DFT results

1. Sc₅SbBi₄ in Immm, #71: r2SCAN meta-GGA lattice parameter a 4.229 Å, cell length b 5.985 Å, length of lattice vector c 21.18 Å
2. Ba₂LaRuO₆ in R-3, #148, Y replacing La, 1 in 4: r2SCAN meta-GGA (remark: not the ground state) lattice parameter a 6.037 Å, length of lattice vector c 14.64 Å, average bond length at the dopant site (6 nearest neighbors) 2.263 Å, ΔV_atom/V_atom -1.792 %